With DFT (PBEsol), we obtain for Ti3Mo4 (space group I4/mmm) (+1.6% biaxial strain in the (001) plane, other dimensions held) a density of states within about 0.2 eV of the Fermi level of 1.104 states/eV per atom, an energy relative to the unstrained cell of 11.04 meV/atom and a mean in-plane stress, positive in tension of 6.969 GPa.

Calculations on Mo3CrC2N2 (space group P3m1, #156) with DFT (PBEsol) yield a density of states within about 0.2 eV of the Fermi level of 0.373 states/eV per atom, a shear modulus (Hill average) of 254.7 GPa, a Young's modulus (Hill average) of 622.2 GPa, an elastic constant C11 of 648.3 GPa, an elastic constant C12 of 190.3 GPa and an elastic constant C13 of 215.4 GPa.

With DFT-LDA, we obtain for Ta2SiSeTe (space group P3m1, #156) a density of states within about 0.2 eV of the Fermi level of 0.272 states/eV per atom.

Calculations on NiNO2F6 (space group Cmmm) (on the lattice of PtNO2F6) with r2SCAN+D3(BJ) (remark: doubtful: the average over energy may be far from the value at the Fermi level itself, and can even change the other way) yield a density of states within about 0.2 eV of the Fermi level of 0.754 states/eV per atom.